| formula | symmetry | system | method | remark | surface energy per unit area [J m-2] |
|---|---|---|---|---|---|
| Cu3O12Ta4 | C2/m | (11-1) slab | r2SCAN | perhaps lowered by a distortion | 0.67 |
| GaTe2Tl | I4/mcm | (110) slab | r2SCAN+rVV10 | - | 0.31 |
| Nb2PSe2 | R-3m | (0001) slab | r2SCAN | - | 0.04 |
| GeTi | Pnma | (110) slab | r2SCAN | - | 1.42 |
| Hf5LiO39ScZr14 | P1 | (010) slab | r2SCAN | - | 1.34 |
| Ga2OTi6 | Fm-3m | (311) slab | r2SCAN | - | 2.21 |
| Mn5Si16V3 | I4/mmm | (101) slab | r2SCAN | - | 1.98 |
| Cd6Cs2Te7 | P42nm | (301) slab | r2SCAN+rVV10 | - | 0.33 |